Formula; Symmetry; Case; Method; Remark; Result
GaMe3 adsorbed on bare 4H-SiC(11-20); -; coverage 0.93 per nm², intact; r2SCAN+rVV10 in VASP; "this method missed its lab check; partly dissociated, with a bond stretched by over 18%; at best metastable, as a reacted form is lower in r2SCAN+rVV10"; adsorption energy (negative if bound) -2.66 eV
a single Mo adatom on monolayer WSe2 under 1.5% of biaxial tension; -; -; r2SCAN+rVV10; -; "distance to the nearest Se atom (at the easiest hop's saddle) 2.85 Å; height above the clean surface's outermost atom (at the easiest hop's saddle) 2.31 Å; Bader charge (at the easiest hop's saddle) 0.30 e; magnitude of its Hirshfeld spin moment (at the easiest hop's saddle) 5.20 μB"
a-In-Zn-O (cation ratio In:Zn = 1:2); -; "Zn atom (neighbours O at 1.88, 1.99 and 2.00 Å; H at 1.68 Å; nearest metal Zn at 2.80 Å; 1.68 Å from the defect) at an O vacancy with two H 4.3 Å away (charge 0; as two H on metals; the missing O was bonded to 4 In; the metals nearest to the vacant site are In at 2.2 Å, In at 2.7 Å, In at 2.7 Å, In at 2.9 Å and Zn at 3.0 Å)"; HSE06 ΔSCF on r2SCAN geometries; "not checked against measurements; a learned potential made the glass; includes a lasting rearrangement of the glass"; core-level Zn 2p binding-energy shift (relative to its element's mean in the defect-free film) -0.04 eV
gaseous GeCl2(CO); -; name: carbonyldichlorogermanium; CCSD(T)//ωB97X-D3(BJ); not checked against measurements; "adiabatic electron affinity (the anion is in loosely held pieces) 1.44 eV; anion vertical detachment energy (the anion is in loosely held pieces) 1.74 eV"
a-Ga-Zn-O (cation ratio Ga:Zn = 1:1); -; "Ga atom (neighbours O at 1.79, 1.83, 1.89 and 1.99 Å; nearest metal Zn at 2.76 Å; 2.69 Å from the defect) at an O vacancy (charge +2; the missing O was bonded to 2 Ga and 1 Zn; nearest metals Ga at 1.8 Å, Zn at 2.5 Å, Ga at 2.6 Å, Ga at 2.7 Å and Ga at 3.4 Å)"; HSE06 ΔSCF on r2SCAN geometries; "not checked against measurements; a learned potential made the glass; includes a lasting rearrangement of the glass; without the cell's charged background, about 0.2 eV higher per unit of positive charge"; core-level Ga 2p binding-energy shift (relative to its element's mean in the defect-free film) 1.04 eV
bare Cu(111) slab; -; "C atom (bonded to 3 H and O; one of 4 alike) of intact adsorbed Ti(OMe)4, coverage 1.14 per nm²"; PBEsol ΔSCF on r2SCAN+rVV10 geometries; "not checked against measurements; the hole is probably overscreened in this small cell; a charge-transfer final state, so the main line may lie higher"; core-level C 1s binding-energy shift (relative to C bonded to 3 H and O in gaseous Ti(OMe)4, after adding the adsorbate-free surface's work function) -0.20 eV
(001)-oriented ferroelectric KNbO3 film (P4mm) sandwiched between short-circuited iridium-terminated IrAl(001) electrodes; -; 16 cation planes thick, ending in NbO2 below and KO above, CsCl-type IrAl strained to fit the film, abrupt single-domain model, polarized toward the top interface, reached by spontaneous reversal from the opposite polarity; r2SCAN+rVV10; "not checked against measurements; the electrode is strained by up to 6.1%; carriers spilled into the film in r2SCAN+rVV10, so barriers and fields reflect a pinned band edge, not the interface"; out-of-plane zero-field polarization of the structure in the film's middle 33.4 μC/cm²
clean β2(2×4) reconstruction of GaAs(001); -; "reaction Sb(CH3)3(g) → Sb(CH3)2* + CH3* (dissociative adsorption; Sb(CH3)2 goes to the As atom and CH3 to the Ga atom) at a threefold atom at the trench's edge and the dimer atom that it bears (bare Ga and bare As), 2.55 nm² cell"; r2SCAN+rVV10; -; "zero-point correction to the activation barrier (from the adsorbed state) -0.04 eV; zero-point correction to the transition-state energy (relative to the separated reactants) 0.01 eV; zero-point correction to the adsorption energy before reaction 0.06 eV; zero-point correction to the reaction energy (from the separated reactants to the product) 0.03 eV"
hafnon (HfSiO4); -; F incorporated on the O sublattice complexed with a Hf-site vacancy, charge 0, spin 1/2, about C1 symmetry, nucleus: O with 1 Si at 1.61 Å and 2 Hf at 2.13 to 2.27 Å, 2.73 Å from the atom with the most spin; HSE06; "this charge is never the stable one; the sign means little, as η is near 1"; "quadrupole coupling eQVzz/h of ¹⁷O -2.78 MHz; field-gradient asymmetry η 0.94"
polar Pca2₁ Hf0.5Zr0.5O2 with cation-site La and anion-site F fractions of 3.12% and 1.56% respectively; -; stress-free, one quasi-random Zr16Hf15LaO63F cell; r2SCAN+rVV10; -; mean polar displacement of the anions from their fluorite sites 0.283 Å
InAs; -; interstitial Mg atom, charge +2, no free-carrier scattering, 1e20 defects/cm³; HSE06 (partly with r2SCAN force constants) + T-matrix and Boltzmann transport; "the same calculation in r2SCAN missed its lab check on dopants that give free carriers; the defect's scattering is probably a little low"; "mean phonon-defect scattering rate (0.5 THz) 0.030 ns⁻¹; mean phonon-defect scattering rate (1 THz) 1.2 ns⁻¹; mean phonon-defect scattering rate (1.5 THz) 31 ns⁻¹; mean phonon-defect scattering rate (2 THz) 76 ns⁻¹"
ScAl; Pm-3m; Au migration by the vacancy mechanism, on Al's site, paired with a vacancy of Al; PBEsol on r2SCAN geometries; "the same calculation in r2SCAN missed its lab check; the whole cell distorts, so it may depend on the cell's size; an upper bound"; activation energy of diffusion at a fixed vacancy concentration 2.42 eV